According to r2SCAN+rVV10, a t-Hf0.5Zr0.5O2 (100) slab in vacuum (P42/nmc, 8 cation layers) (indexed on a 3.6 × 3.6 × 5.2 Å cell, Hf and Zr in alternate planes, with 3 × (O replaced by 2 F) on each face per 37 Å² cell) (remark: not checked against measurements; it may have no barrier to the lower form; only metastable) has a magnitude of the relative cation–anion displacement along the surface normal in the middle of the slab of 0.024 Å.